Calculated properties

With GW (G₀W₀@HSE06), we obtain for BaCaSr2Zn2Bi4 (space group Cm) a calculated band gap Eg of 0.29 eV.

Calculations on MgAu2Al (space group I4/mmm) with HSE yield a calculated band gap Eg of 0.00 eV.

Calculations on a (010) slab of Nb5Ni (roughly 13 Å in thickness, corresponding to a {110} face of the cubic parent) with optB88-vdW yield a calculated band gap Eg of 0.00 eV.

With HISS, we obtain for WMoRuPt (space group Pmmm) a calculated band gap Eg of 0.00 eV.

With HSEsol, we obtain for the (100) BaMg2AuAg surface (space group I4mm) (slab thickness = 4.5 Å) a calculated band gap Eg of 0.00 eV.

With HSE03, we obtain for the (100) surface of B19 MoRh (space group Pmma) (6.6 Å film) a calculated band gap Eg of 0.00 eV. In experiments on bulk MoRh (phase not stated), the band gap is 0 eV (a metal, no gap).

With HSE, we obtain for the (11-20) BaPdAg2 surface (space group R-3m) (slab thickness = 6.9 Å) a calculated band gap Eg of 0.00 eV.

With GGA-PBEsol, we obtain for the (010) Sc4HfN5 surface (space group Immm) (slab thickness = 4.5 Å) a calculated band gap Eg of 0.00 eV.

With DFT-LDA, we obtain for the (100) Bi3Sb2Te2 surface (space group C2/m) (slab thickness = 21.6 Å) a calculated band gap Eg of 0.00 eV.

With GGA-PBEsol, we obtain for the (110) surface of Sr2MgSn (space group Fm-3m) (14.2 Å film) a calculated band gap Eg of 0.00 eV.

With HSE, we obtain for the (001) Ca2BiF surface (space group P21/c) (slab thickness = 10.3 Å) a calculated band gap Eg of 2.09 eV.

Calculations on tungsten silicide (space group Cmcm) with LAK yield a calculated band gap Eg of 0.00 eV. Experiment gives WSi2 (hexagonal, P6222) a band gap of 0.4 eV (film, thermal gap from intrinsic region above 800 K, metastable phase, sheet resistivity vs temperature).